DFT results

RbAsS2 (space group No. 9); MS2 (remark: doubtful: it includes the strain energy of another functional's geometry); ΔH_f -0.70 eV/atom
MgCdSi2As4 (space group I-4); PET-MAD-S 1.6 (machine-learned potential); ΔH_f -0.30 eV/atom